| compound | symmetry | case | method | result |
|---|---|---|---|---|
| Au6Bi4FeHgSb12 | R-3, No. 148 | - | r2SCAN meta-GGA | ρ 9.85 g/cc; decomposition energy (negative if stable) 68 meV/atom; E_coh per atom 2.70 eV per atom; electronic density of states at the Fermi level N(E_F) 0.39 per eV per atom |
| Zr8C7 | Fm-3m | - | r2SCAN meta-GGA | ρ 6.47 g/cc; decomposition energy (negative if stable) 26 meV/atom; E_coh per atom 7.54 eV per atom; electronic density of states at the Fermi level N(E_F) 0.10 per eV per atom |
| Cr7O32OsPb8 | P1, No. 1 | - | r2SCAN meta-GGA | incompressibility 49 GPa |
| As4Hf5 | Cmce, No. 64 | (100) surface plane | r2SCAN meta-GGA | work function φ 4.23 eV |